{"compound": "InGaAlAs3 (indium gallium aluminum arsenide)", "space_group": "P1", "system": "neutral Al_Ga (site 2 of 2), 24-atom cell", "method": "HSE06@PBE", "computed largest spacing between adjacent energy levels near the Fermi level [eV]": 0.986, "computed HOMO-LUMO energy gap ΔE_HL [eV]": 0.986}
{"compound": "CdSbS2Br", "space_group": "C2/m", "system": "Se substituting for Br, 16.7% Se", "method": "HSE", "computed largest spacing between adjacent energy levels near the Fermi level [eV]": 2.146, "computed HOMO-LUMO energy gap ΔE_HL [eV]": 0.000, "net spin magnetization integrated over the cell [Bohr magnetons]": 1, "highest spin moment of any atom [Bohr magnetons]": 0.117}
{"compound": "Al4PAs3", "space_group": "Amm2", "method": "HSE", "computed largest spacing between adjacent energy levels near the Fermi level [eV]": 1.982, "computed HOMO-LUMO energy gap ΔE_HL [eV]": 1.982}
{"compound": "Pb2ZrTiO6 (lead zirconium titanium oxide)", "space_group": "I4mm", "system": "F_O (site 2 of 3), 1 in 18", "method": "GGA-PBEsol", "computed largest spacing between adjacent energy levels near the Fermi level [eV]": 2.396, "computed HOMO-LUMO energy gap ΔE_HL [eV]": 0.000}
{"compound": "Zn2PBr", "space_group": "P3m1", "method": "r2SCAN0", "computed largest spacing between adjacent energy levels near the Fermi level [eV]": 1.813, "computed HOMO-LUMO energy gap ΔE_HL [eV]": 1.813}
{"compound": "Al5P3Sb2", "space_group": "I-4m2", "method": "HSEsol", "computed largest spacing between adjacent energy levels near the Fermi level [eV]": 1.475, "computed HOMO-LUMO energy gap ΔE_HL [eV]": 1.475}
{"compound": "ordered WS1.5Te0.5", "space_group": "P3m1", "system": "P_S (site 3 of 3), 1 in 12", "method": "rev-vdW-DF2", "computed largest spacing between adjacent energy levels near the Fermi level [eV]": 0.291, "computed HOMO-LUMO energy gap ΔE_HL [eV]": 0.000}
{"compound": "ordered In0.5Al0.5N", "space_group": "P3m1", "system": "neutral In_Al, 36-atom cell", "method": "HSE06@PBE", "computed largest spacing between adjacent energy levels near the Fermi level [eV]": 1.986, "computed HOMO-LUMO energy gap ΔE_HL [eV]": 1.986, "expt.": "In0.5Al0.5N (alloy, wurtzite, P63mc): optical gap = 2.56 eV (film, sputtered on sapphire, degenerate n-type 10^20-10^21 cm-3, Burstein-Moss shifted)"}